| compound | symmetry | system | theory | remark | surface energy σ [J/m²] |
|---|---|---|---|---|---|
| Sn5As4P | I4/mmm | (100) surface, 8.0 Å film | HSE06 hybrid DFT | doubtful: it includes the strain energy of another functional's geometry | 0.4 |
| AlZn8Pt6 | R-3 | (0001) face, 10.3 Å thick | PET-OMAD-S (machine-learned potential) | - | 1.2 |
| Co2Pt | Pnma | (100) surface, 7.7 Å film | HSE06 hybrid DFT | doubtful: it includes the strain energy of another functional's geometry | 2.0 |
| CaY2As2 | P4/mbm | (100) surface, 7.8 Å film | optB88-vdW | doubtful: it includes the strain energy of another functional's geometry | 1.5 |
| CaLaAgTe3 | P21/m | (010) surface, 6.5 Å film | HSE06 hybrid DFT | doubtful: it includes the strain energy of another functional's geometry | 0.7 |
| Al2GaPAs2 | Immm | (001) face, 22.7 Å thick | DFT (PBEsol) | - | 0.8 |
| ZnTa8 | I4/mmm | (100) face, 9.6 Å thick | PET-OMat-S (machine-learned potential) | - | 2.7 |
| CuAgScY | P4mm | (110) face, 7.2 Å thick | PET-OMat-S (machine-learned potential) | - | 1.0 |